DFT results

HfTi₄N₄(312̄) slab (C2/m); RPBE (remark: on (31−2), nearest to Ti, at a higher saddle than the lowest, with the bond at 1.15 Å); DFT-RPBE transition state energy for dissociative chemisorption of N₂: 0.023 eV